Compound	Symmetry	System	Method	Remark	Result
V<sub>2</sub>S	P4/nmm	neutral S on the vanadium site (14-fold site), 24-atom cell	mBEEF	-	electronic DOS in a window of about ±0.4 eV centered on the Fermi energy 0.688 states/eV per atom
ZnSnF<sub>6</sub>	R-3	-	DFT-HSE06	-	computed bandgap energy 6.25 eV
TiSiNbGe<sub>3</sub>	C2	(100) face, 8.6 Å film	DFT-r2SCAN	-	electronic DOS in a window of about ±0.2 eV centered on the Fermi energy 0.524 states/eV per atom
1T-TiSe<sub>2</sub>	-	Co atom occupying a Ti lattice site, 1 in 9	r2SCAN+rVV10	-	substitutional energy 3.48 eV
InGaSbAlAs4	I-4	-	DFT-r2SCAN	-	computed bandgap energy 0.00 eV
Tl<sub>2</sub>ZrSe<sub>3</sub>	P2<sub>1</sub>/m	neutral Zr vacancy, 24-atom cell, from the pure elements	DFT (LDA)	-	formation energy 6.21 eV
K<sub>2</sub>MnCl<sub>4</sub>Br<sub>2</sub>	I4/mmm	(101) face, 22.6 Å film	vdW-DF2	-	computed bandgap energy 1.03 eV
Y6Sb2As3Te	P-1	neutral Te interstitial, 36-atom cell, from the pure elements	DFT-r2SCAN	-	formation energy 3.13 eV
Cd<sub>3</sub>ZnSeTe<sub>3</sub>	Pmm2	Bi atom occupying a Te lattice site (next to 3 Cd and 1 Zn), 1 in 12	DFT (LDA)	-	computed gap between the highest occupied and lowest unoccupied levels 0.000 eV
RuFeSi	Cmcm	(100) face, 7.6 Å film	DFT (LDA)	-	total magnetic moment per atom 0.78 μB/atom
CdS	R3m	Bi atom occupying a S lattice site (site 3 of 3), 1 in 12	DFT-HSE06	doubtful: it includes the strain energy of another functional's geometry	substitutional energy 3.17 eV
GaAl<sub>2</sub>As<sub>3</sub>	Pm	-	GFN1-xTB (tight binding)	-	incompressibility 63 GPa
Ca<sub>5</sub>Y<sub>3</sub>S<sub>8</sub>	R-3m	Pb atom occupying a Ca lattice site (site 1 of 3), 1 in 10	r2SCAN+SOC	-	electronic DOS in a window of about ±0.4 eV centered on the Fermi energy 0.296 states/eV per atom
Ti<sub>2</sub>WRh	P4/mmm	(110) face, 8.7 Å film	DFT (LDA)	-	electronic DOS in a window of about ±0.2 eV centered on the Fermi energy 1.127 states/eV per atom
CaSc<sub>2</sub>Pt<sub>3</sub>	P4/mmm	-	MS-B86bl	doubtful: it includes the strain energy of another functional's geometry	E<sub>f</sub> -1.10 eV atom⁻¹
PtPd<sub>3</sub>Se<sub>8</sub>	C2/m	2D form, 1 layer	DFT-r2SCAN	-	ionisation energy 5.74 eV
Ca<sub>4</sub>Al<sub>2</sub>N	I4<sub>1</sub>/amd	(110) face, 6.8 Å film	DFT (LDA)	-	electronic DOS in a window of about ±0.2 eV centered on the Fermi energy 0.619 states/eV per atom
Sc<sub>2</sub>FePt	Fm-3m	neutral Pt on the Fe site, 32-atom cell	DFT-HSE06	doubtful: the cells may be in different spin or electronic states, so their differences needn't come from the stated change	electronic DOS in a window of about ±0.4 eV centered on the Fermi energy 0.454 states/eV per atom; net μ<sub>spin</sub> per cell 3.709 μB
BaTeS<sub>3</sub>	Pnma	-	DFT-r2SCAN	-	computed width of the largest electronic gap close to E<sub>F</sub> 2.171 eV; computed gap between the highest occupied and lowest unoccupied levels 2.171 eV
UPtSn	P-62m	-	DFT-HSE06	-	total magnetic moment per atom 1.04 μB/atom
Sn<sub>2</sub>Ge<sub>3</sub>SSe<sub>4</sub>	Cm	neutral Ge vacancy (site 3 of 3), 30-atom cell, from the pure elements	DFT-HSE06	doubtful: it includes the strain energy of another functional's geometry	formation energy -0.19 eV
Ge<sub>4</sub>Se<sub>3</sub>Te	P2<sub>1</sub>/m	-	rev-vdW-DF2	-	E<sub>f</sub> -0.18 eV atom⁻¹
Sr<sub>2</sub>AsCl	R-3m	-	DFT (LDA)	-	frequency of the lowest Γ-point optical mode (negative values denote imaginary frequencies) 108.5 cm⁻¹
Hf<sub>2</sub>FeIn	P4/mmm	(110) face, 8.6 Å film	DFT-r2SCAN	-	electronic DOS in a window of about ±0.2 eV centered on the Fermi energy 0.799 states/eV per atom
Pb<sub>7</sub>Se<sub>5</sub>Te<sub>2</sub>	C2/m	In atom occupying a Pb lattice site (site 1 of 4), 1 in 21	DFT (LDA)	doubtful: it includes the strain energy of another functional's geometry	substitutional energy 0.42 eV
MgCu2GeSe4	I-42m	(100) surface, 14.3 Å film	HISS	-	computed lowest direct band-gap energy E<sub>dir</sub> 1.685 eV
In<sub>3</sub>Ga<sub>5</sub>Te<sub>4</sub>Se<sub>4</sub>	Pm	neutral In on the Ga site (next to 1 Ga and 3 Se), 32-atom cell, from the pure elements	r2SCAN+D4	-	formation energy -0.09 eV
h-YInO<sub>3</sub>	-	Ru atom occupying an In lattice site, 1 in 6	DFT-r2SCAN	-	substitutional energy 3.42 eV
In3Te4	R-3m	Bi substituting for In (site 1 of 2), 1 in 12	r2SCAN+D3(BJ)	-	substitutional energy 0.69 eV
Zr<sub>3</sub>Cu<sub>4</sub>Si<sub>4</sub>	C2/m	W atom occupying a Zr lattice site (12-fold site), 1 in 9	DFT-r2SCAN	-	substitutional energy 2.84 eV
Mn3Al10	P63/mmc	Co substituting for Mn, 1 in 6	DFT-HSE06	doubtful: it includes the strain energy of another functional's geometry	substitutional energy -1.00 eV
PtTe	R-3m	S atom occupying a Te lattice site, 1 in 14	HSE06+D3(BJ)	-	electronic DOS in a window of about ±0.4 eV centered on the Fermi energy 0.361 states/eV per atom